r²SCAN with HSE06 band edges run on KBi₂CuS₄ (Cmc2₁), sulfur-site vacancy (V_S), site at 0 0.43 0.01, multiplicity 4, Wyckoff letter a (remark: further charges may be stable) finished: emission width at 300 K (hole capture at charge 0) = 0.38 eV
r²SCAN with HSE06 band edges run on K2UO4 (I4/mmm), Ta on U's site finished: emission width at 300 K (electron capture at charge 0) = 0.61 eV